amorphous InGaZnO4 with 6.9 OH groups/nm², Ga atom (bonded to 3 C, and to O of the surface) of intact adsorbed GaEt3, coverage 0.86 per nm²; PBEsol ΔSCF on r2SCAN+rVV10 geometries (remark: its lab check passed, but had no case like this; one small patch, and a learned potential made the glass; the surface is metastable, as it has a lower form; its calibration, in a metal, may not carry over); binding energy E_b of the gallium 2p3/2 level with respect to the vacuum level of the surface without adsorbates (calibrated to one measured line): 1120.64 eV